At the HSE06@PBE level, the point defect Bi_Ge in orthorhombic ordered Ge0.5Si0.5O2 (C222_1) (1/4 substitution) shows a calculated largest energy gap near the Fermi level of 3.531 eV, a calculated gap between the highest occupied and lowest unoccupied levels of 1.560 eV, a M_tot per cell of 1 μ_B and a largest local spin magnetic moment μ_spin of 0.173 μ_B.